Calculated properties

Q: What does RPBE on rescaled rev-vdW-DF2 geometries give for Co/Si-terminated CoSi(100) with one Si atom 0.6 Å below the surface replaced by Ga (remark: the same calculation in rev-vdW-DF2 missed its lab check on pure metals)?
A: The energy of the impurity at this site relative to the same kind of site 4.4 Å deep (negative means more stable here) is -0.29 eV.

Q: What does PBE0-D3(BJ)//ωB97X-D3(BJ) give for gaseous HNEt2 (name: diethylamine)?
A: The ionisation energy (vertical) is 8.52 eV and the AIE is 7.77 eV.

Task: estimate the DD-r2SCAN result for S on O's site in bixbyite In2O3 (Ia-3) (net spin 1 μB at charge +1 and 0 μB at charge 0) (remark: one charge is never the lowest (negative U); the host also self-traps holes; such barriers missed their lab check, and real ones can be far lower).
Answer: ΔEb for h⁺ capture (Marcus), initial charge state 0 0.02 eV

Q: What does rev-vdW-DF2 give for the band of the bend of OH bonded to Si (the higher in wavenumber of 2 such; one mode per cell) at the reacting site after the step O-SiH3* + H2O → O-SiH2(OH)* + H2 (earlier: SiH3(NiPr2) binds at O-H and loses NiPr2 as HNiPr2) on hydroxylated (101) face of α-cristobalite SiO2 with 4.9 OH nm⁻² present as single silanols (1.6 nm² supercell) (remark: not checked against measurements; the product may have lower forms)?
A: The absolute IR intensity A per cell (E-field perpendicular to the surface) is 0.0 km/mol.

Task: estimate the rev-vdW-DF2 result for an ordered monolayer of the phosphonic acid C8H19O3P (R-PO(OH)2 → RPO3H* + ½ H2, R = octyl) on clean W(110) (molecular coverage 4.72 nm⁻², 1 per periodic cell) (remark: not checked against measurements).
Answer: reaction energy per molecule relative to the uncoated surface and gas-phase molecules (negative = favorable) -3.43 eV, area-normalized reaction energy with respect to the uncoated substrate and the vapor (negative values favorable) -16.2 eV/nm² and work function of the surface without the monolayer 5.07 eV

Q: What does BEEF-vdW on rev-vdW-DF2 geometries give for an ordered monolayer of the amine C6H7N (R-NH2 → RNH2*, R = phenyl) on α-Al2O3 (surface orientation (0001), no adsorbates) (molecular coverage 3.41 nm⁻², 2 per periodic cell) (remark: this kind of calculation missed its lab check; such changes were mostly too negative)?
A: The ΔΦ (vacuum level shift, no band bending) is -1.85 eV.

Task: estimate the DFT (r2SCAN) result for the S_Cu defect in Cu (Fm-3m) (remark: not checked against measurements).
Answer: formation energy above that of the most favorable S site 0.00 eV

Task: estimate the PBE0-D3(BJ)//ωB97X-D3(BJ) result for the gas-phase dissociative ionization e⁻ + HfF4(py) → HfF4⁺ + pyridine + 2 e⁻ (py: pyridine) (remark: not checked against measurements).
Answer: thermodynamic threshold energy at 0 K 14.94 eV

Task: estimate the detailed balance with unit sticking on RPBE//rev-vdW-DF2 result for CH2CHCHCH2 adsorbed on the Ir(111) surface (remark: the same calculation in rev-vdW-DF2 missed its lab check on binding energies).
Answer: log10(k_des/s⁻¹) at 200 °C 8.5, log10(k_des/s⁻¹) at 300 °C 10.3 and log10(k_des/s⁻¹) at 400 °C 11.5

Q: What does r2SCAN+rVV10 give for the reaction Si-CH3 + H2O → Si-OH + CH4 of one molecule with one Si-CH3 bond in porous carbon-doped oxide (SiCOH) with a methyl-to-silicon ratio of 2:3 (Si27C18O45H54 supercell) (lowest obtained in a survey of bonds of the same type) (remark: barely checked against measurements; the glass is a bond-switching model; probably about 0.2 eV too low, to judge by coupled cluster on molecules; includes a lasting rearrangement of the glass)?
A: The ETS (vs. free gas + empty glass) is 1.57 eV.

Task: estimate the RPBE result for the asymmetric Σ11 CSL [1-10] tilt boundary joining the (995) and (-3 -3 13) planes of two fcc rhodium grains (remark: not checked against measurements; a lower structure may exist; the work of separation may be too high; may not be converged; may depend on the cell's size).
Answer: separation energy 3.28 J/m²

Q: What does harmonic transition-state theory on r2SCAN+rVV10//rev-vdW-DF2 give for the splitting of MoO(OH)Cl2* into MoOCl2* and OH* on the tetragonal MoSi2(112) surface with silicon as the outermost layer (remark: the same calculation in rev-vdW-DF2 missed its lab check on barriers)?
A: The decadic logarithm of the forward rate coefficient in s⁻¹ at 200 °C is 11.8, the decadic logarithm of the forward rate coefficient in s⁻¹ at 300 °C is 12.0, the decadic logarithm of the forward rate coefficient in s⁻¹ at 400 °C is 12.1 and the log₁₀(k_−1/s⁻¹), reverse step, per site with θ = 1 for each reacting adsorbate, T = 300 °C is 5.1.

Task: estimate the ωB97X-D3(BJ) result for gaseous Si(SiCl3)Cl⁻ (doublet, anion of: chloro(trichlorosilyl)silicon).
Answer: Si–Si separation 2.318 Å, distance from the silicon centre to a ligand chlorine atom 2.192 Å and Cl-Si-Si angle (at the central atom) 91 degrees

Q: What does r2SCAN+rVV10 give for a coherently strained Ru film on bare TiC(100) (1 ML coverage)?
A: The work function Φ is 3.73 eV, the shortest bond from the contact layer to a substrate C atom is 1.87 Å, the mean Bader charge per first-layer atom is -0.19 e, the size of the outermost atomic layer's Hirshfeld spin moment, per atom is 0.00 μ_B and the Ed − EF of the surface layer is -0.99 eV.

Q: What does r2SCAN-D4//ωB97X-D3(BJ) give for gaseous FeCl2(CO)2⁺ (sextet, cation of: dicarbonyldichloroiron) (remark: a ground state's spin is unsure)?
A: The electronic energy of the S = 3/2 state relative to the S = 5/2 state is -0.03 eV.

Q: What does r2SCAN+rVV10 on r2SCAN geometries give for one additional In atom in an amorphous borosilicate network with four B atoms per 15 Si atoms (averaged over the lowest-energy site in each cell) (remark: not checked against measurements; the glass is a bond-switching model; inside a band)?
A: The (3+/+) thermodynamic transition level above the valence band edge is -0.27 eV.

Q: What does DFT-PBEsol give for the V_Al defect in RuAl (Pm-3m) (remark: not checked against measurements; its lowest form is Ru vacancy plus Ru on Al's site; uses lower magnetic states in which it wasn't relaxed)?
A: The complex binding energy for Ru vacancy and Ru on Al's site (isolated defects minus complex) is 0.18 eV.

Task: estimate the r2SCAN + Boltzmann transport with a constant mean free path result for AlB2-type LuB2 (P6/mmm) (r2SCAN-relaxed structure) (remark: this method missed its lab check; the bands' parts of the mean Hall coefficient nearly cancel, so unequal scattering could change even its sign).
Answer: ordinary Hall coefficient for B ∥ a and ωcτ ≪ 1 at 295 K (RH < 0 for electrons) 0.414 ×10⁻¹⁰ m³/C, low-field ordinary RH (295 K, H ∥ c) -0.593 ×10⁻¹⁰ m³/C and low-field ordinary Hall constant at 295 K, averaged over field directions (positive if hole-like) 0.079 ×10⁻¹⁰ m³/C

Q: What does DFT-PBEsol give for wurtzite-type GaN with magnesium substituted on 12.5% and zirconium on 12.5% of the cation sites (cell and ions relaxed to zero stress, single Ga36Mg6Zr6N48 SQS cell) (remark: not checked against measurements)?
A: The longitudinal bulk acoustic wave velocity along the c axis, open circuit is 6.99 km s⁻¹.

Task: estimate the binary-encounter-Bethe (BEB) theory on Hartree-Fock orbitals with an ωB97M-V threshold result for gaseous Rh(N2) (name: (dinitrogen)rhodium) (remark: not checked against measurements; Hartree-Fock's electronic state may differ from DFT's).
Answer: peak electron-impact total ionization cross section (TICS) 8.11 Å² and electron ionization (EI) cross-section peak energy 80 eV

Task: estimate the r2SCAN-D4//ωB97X-D3(BJ) result for the gas-phase dissociative ionization e⁻ + Al(C5Me5)Me → AlMe + C5Me5⁺ + 2 e⁻ (remark: not checked against measurements).
Answer: thermodynamic threshold energy at 0 K 8.63 eV

Q: What does DFT (r2SCAN) give for a Hf atom (bonded to 5 O at 2.09 to 2.20 Å and 1 B at 2.36 Å; bonded to the added B; 2.7 Å into the orthorhombic Hf0.5Zr0.5O2 from the electrode's outer plane that the polarization points towards) at interstitial B (1.6 Å into the orthorhombic Hf0.5Zr0.5O2 from the electrode's outer plane that the polarization points towards) in a stack of orthorhombic Hf0.5Zr0.5O2 slab between the (111) surfaces of two TiN electrodes, with a further 5.6 O atoms per square nanometre (remark: one small model of the interface; the oxide has a head-to-head domain wall; includes a wider rearrangement of the stack; atoms move off their sites)?
A: The ground-state QTAIM charge of Hf is 2.37 e and the number of electrons gained by the core-ionized atom in bands within ~1 eV of EF is 0.64.

Task: estimate the PBE0-D3(BJ) result for the gas-phase reaction As(NMe2)3 + NH3 → As(NH2)(NMe2)2 + HNMe2 (remark: not checked against measurements; the barrier from the reactants' complex may be much higher).
Answer: one-step enthalpic barrier at 298 K, measured from the isolated reactants 121.6 kJ mol⁻¹ and activation entropy at 298 K and 1 bar for a single step, relative to separated reactants -160 J/(mol K)

Task: estimate the ωB97M-V/SMD//B3LYP-D4 result for the second intermediate in the aqueous cleavage of the Si-N bond of Si(NH2)3-NHCH3 (a cluster model of SiCN) by OH⁻ (3 further explicit waters, etchant at 1 mol/L, associative path; at this point: adduct).
Answer: Wiberg index of the scissile Si–N bond to the leaving group 0.38, IAO-derived charge of the silicon center 1.71 e, intrinsic atomic orbital (IAO) charge of the departing nitrogen -0.64 e and Wiberg bond order (WBO) of the new silicon–oxygen bond 0.58